First-principles data

rhombohedral Hf3VFe8 [R3m]
functional: r2SCAN meta-GGA
remark: doubtful
total magnetic moment per atom: 1.15 μB per atom

Cd3Zn3S2Te4 [Pm]
functional: r2SCAN meta-GGA
cell volume per atom: 28.4 Å3/atom